DFT results

HISS+SOC predicts that Sc8Ir2Cu3AuIn2 [Pm] (remark: doubtful: it includes the strain energy of another functional's geometry) has a Sc<sub>4</sub>IrCu<sub>2</sub>In–Sc<sub>4</sub>IrAu<sub>2</sub>In mixing energy (R-3m endmembers as reference) of -0.798 meV/atom.